{"formula": "BaPd2As2", "sg": "P4/mmm", "case": "holes", "xc": "r2SCAN with spin–orbit coupling", "remark": "The undoped crystal's own electrons and holes change the coefficient by 10 μV/K or more up to 10²¹ per cm³ at 300 K, up to 10²¹ at 600 K and up to 10²¹ at 900 K, and the second set's often at heavier doping and lower temperature too. Those values, of which some even have their sign reversed, hang on the overlap, and on giving electrons and holes the same relaxation time. r2SCAN can close a real gap", "thermopower at 300 K for a doping level of 1e+18 cm⁻³ [μV K⁻¹]": -8, "thermopower at 300 K for a doping level of 1e+19 cm⁻³ [μV K⁻¹]": -8, "thermopower at 300 K for a doping level of 1e+20 cm⁻³ [μV K⁻¹]": -8, "thermopower at 300 K for a doping level of 1e+21 cm⁻³ [μV K⁻¹]": -9}
{"formula": "Y3Si6N11", "sg": "P4bm, No. 100", "case": "valence-band holes", "xc": "r2SCAN with spin–orbit coupling", "thermopower at 300 K for a doping level of 1e+18 cm⁻³ [μV K⁻¹]": 574, "thermopower at 300 K for a doping level of 1e+19 cm⁻³ [μV K⁻¹]": 378, "thermopower at 300 K for a doping level of 1e+20 cm⁻³ [μV K⁻¹]": 191, "thermopower at 300 K for a doping level of 1e+21 cm⁻³ [μV K⁻¹]": 52}
{"formula": "SbO2F", "sg": "Cc, No. 9", "case": "conduction electrons", "xc": "r2SCAN with spin–orbit coupling", "thermopower at 300 K for a doping level of 1e+18 cm⁻³ [μV K⁻¹]": -400, "thermopower at 300 K for a doping level of 1e+19 cm⁻³ [μV K⁻¹]": -209, "thermopower at 300 K for a doping level of 1e+20 cm⁻³ [μV K⁻¹]": -67}
{"formula": "CaAs", "sg": "P-62m, No. 189", "case": "valence-band holes", "xc": "r2SCAN with spin–orbit coupling", "remark": "The undoped crystal's own electrons and holes change the coefficient by 10 μV/K or more up to 10¹⁹ per cm³ at 300 K, up to 10²⁰ at 600 K and up to 10²⁰ at 900 K, and the second set's often at heavier doping and lower temperature too. Those values, of which some even have their sign reversed, hang on the gap, and on giving electrons and holes the same relaxation time. r2SCAN can close a real gap. HSE06 gives these bands a gap of 0.27 eV", "thermopower at 300 K for a doping level of 1e+18 cm⁻³ [μV K⁻¹]": -129, "thermopower at 300 K for a doping level of 1e+19 cm⁻³ [μV K⁻¹]": -45, "thermopower at 300 K for a doping level of 1e+20 cm⁻³ [μV K⁻¹]": 75, "thermopower at 300 K for a doping level of 1e+21 cm⁻³ [μV K⁻¹]": 30}